Y3Se2S in Immm by DFT-PBEsol => formation energy -1.9 eV/atom
HfSn2GeO8 in Immm by vdW-DF-cx => formation energy -2.2 eV/atom
Sc2Ge2Se5 in P-3m1 by DFT (LDA) (remark: doubtful: it includes the strain energy of another functional's geometry) => formation energy -1.0 eV/atom
TiSi in Cmmm by DFT (LDA) (remark: doubtful: it includes the strain energy of another functional's geometry) => formation energy -0.6 eV/atom; vs observed: TiSi (Pnma): formation enthalpy -159 kJ/mol
AuCu in P-6m2 by DFT-PBE => formation energy 0.0 eV/atom; vs observed: AuCu (phase not stated): formation enthalpy -4.46 kcal/mol, or -0.0967 eV/atom (298.15 K)
CaSnO3 in R-3 by r2SCAN+D3(BJ) (remark: doubtful: it includes the strain energy of another functional's geometry) => formation energy -2.5 eV/atom
La2C2IBr in Cm, ultrathin sheet, layer count 1 by PBE+D3(BJ) => formation energy -1.1 eV/atom
Sn3Se2S4 in P-1, sheet, 1 layer by MACE-MPA-0+D3(BJ) (machine-learned potential) => formation energy -0.4 eV/atom
Ga2Al2NAs2P in Cm by DFT (LDA) (remark: doubtful: it includes the strain energy of another functional's geometry) => formation energy -0.5 eV/atom
Hf4PtS8Se2 in Cm by PET-MAD-S 1.6+D3(BJ) (machine-learned potential) => formation energy -1.5 eV/atom
AgAuPdSn in Pmn21 by DFT-PBEsol => formation energy -0.2 eV/atom
Cs4Pb4BrCl11 in Pm by PET-OMAD-S+D3(BJ) (machine-learned potential) => formation energy -1.6 eV/atom
Sc2TaNbO8 in P1 by DFT-PBE => formation energy -3.1 eV/atom
TaW in Cmmm by vdW-DF-cx (remark: doubtful: it includes the strain energy of another functional's geometry) => formation energy -0.1 eV/atom
YScGaAlN4 in P2/m by PET-OMAD-S (machine-learned potential) => formation energy -1.2 eV/atom
In3GaP2Sb2 in Fmm2 by PBE+D3(BJ) => formation energy -0.1 eV/atom